DFT results

We ran DFT (r2SCAN) on C2 In2 Ta1 Ti3 (11$\bar{2}$0) (P3m1, trigonal) (6.2 Å thick film) and found that its work function is 3.59 eV.